First-principles data

Within r2SCAN+rVV10, NbO2I (No. 62) is found to have a root-mean-square displacement of iodine atoms along a at 298 K of 0.092 Å, an rms displacement of I along the b axis at 298 K of 0.096 Å and an rms displacement of I along c at 298 K of 0.114 Å. K2HgSnSe4 (I-42m) was studied in r2SCAN+rVV10, where its rms displacement of K along c at 298 K equals 0.141 Å, its u_rms of K perpendicular to c at 298 K equals 0.158 Å, its rms displacement of Hg along c at 298 K equals 0.107 Å, its u_rms of Hg perpendicular to c at 298 K equals 0.192 Å, its rms displacement of Sn along c at 298 K equals 0.101 Å and its u_rms of Sn perpendicular to c at 298 K equals 0.118 Å. Within r2SCAN+rVV10, CrP2Se6 (R3) is found to have an rms displacement of Cr along c at 298 K of 0.121 Å, a u_rms of Cr perpendicular to c at 298 K of 0.098 Å, an rms displacement of P along c at 298 K of 0.115 Å, a u_rms of P perpendicular to c at 298 K of 0.099 Å, an rms displacement of Se along c at 298 K of 0.131 Å and a u_rms of Se perpendicular to c at 298 K of 0.116 Å.